First-principles data

CaPd3O4 (Pm-3n, cubic), geometry optimized at the r²SCAN level; LAK + Boltzmann transport with a constant mean free path (remark: not checked against measurements; it has a gap, or nearly one, in some functional, so may be no metal); transverse ordinary magnetoresistance Δρ/ρ_0 (three-axis mean, B × mean free path = 100 T·nm) 4.6 %; transverse ordinary magnetoresistance Δρ/ρ_0 (three-axis mean, B × mean free path = 1000 T·nm) 150 %; ordinary (orbital) longitudinal magnetoresistance averaged over three axes at a field–mean-free-path product of 100 T nm 1.5 %; ordinary (orbital) longitudinal magnetoresistance averaged over three axes at a field–mean-free-path product of 1000 T nm 18 %
gas-phase dissociative ionization e⁻ + GaMe(Me-amd) → Ga(Me-amd)⁺ + CH3 + 2 e⁻, Me-amd: N,N'-dimethylacetamidinato; r2SCAN-D4//ωB97X-D3(BJ) (remark: not checked against measurements); thermodynamic threshold energy at 0 K 8.45 eV
otherwise Cl-saturated Si(001)(2×1) containing rebonded SB steps, reaction Cl* + H* → HCl(g) (recombinative desorption) at two neighbouring rebonded atoms at a step's foot (Si-Cl and Ge-H), surface supercell of 4.73 nm²; r2SCAN+rVV10; ZPE contribution to the reaction energy, taken to the separated products -0.07 eV
Mg substituting for one Pt atom at a depth of 4.6 Å in Pt(111); rev-vdW-DF2 (remark: this method missed its lab check on pure metals); formation energy of substitutional Mg on the Pt site (referenced to the elemental solids) -2.49 eV
bare Cu(111), reaction [CHO2]* + HfCp(NMe2)3 → NMe2* + [CHO2]Hf(C5H5)(NMe2)2* (HfCp(NMe2)3 = (cyclopentadienyl)tris(dimethylamido)hafnium) at a full inhibitor layer of HCOOH (bound by HCOOH → CHO2* + ½ H2; 6.7 per nm²), 1.48 nm² cell; r2SCAN+rVV10 (remark: not checked against measurements; a surface atom is drawn up, over an unknown barrier); reaction energy to the adsorbed products, relative to the separated reactants 0.09 eV
aqueous-phase reaction of F⁻ with SiH(OH)2-SiH3 (Si cluster model) that breaks the Si-Si bond, 3 additional explicit H₂O, etchant at 1 mol L⁻¹, associative reaction path; LC-ωPBE-D3(BJ)/SMD//B3LYP-D4 (remark: this method missed its lab check); maximum Gibbs energy rise from the reactants or any minimum to a later transition state at 25 °C 68.0 kJ mol⁻¹; decadic logarithm of the Eyring–Polanyi rate per bond in s⁻¹ at 25 °C with etchant at 1 mol dm⁻³ 0.9
pseudomorphic iridium on magnesium (0001), overlayer coverage Θ = 1 monolayer; r2SCAN+rVV10; electronic work function (EWF) 5.28 eV; d_min between first-ML atoms and substrate Mg 2.57 Å; top-layer spin magnetic moment per atom (Hirshfeld, absolute value) 0.00 Bohr magnetons; top-layer ε_d relative to E_F -1.10 eV
tantalum (Im-3m, cubic), freestanding 0.7-nm-thick (110)-oriented thin film, thickness: 3 atomic layers, top-side adsorbate: ordered N at 6.5 atoms/nm², temperature: 300 K, transport direction: [1-1-1]; r2SCAN (remark: not checked against measurements); width-normalized ballistic conductance 7.95 G₀/nm; ballistic conductance per unit area 0.877 ×10¹⁵ S/m²; bulk-normalized ballistic conductance per area 0.514; σ/σ_bulk (same constant τ) 0.290; ballistic conductance normalised by that of the bare film for the same transport direction 0.613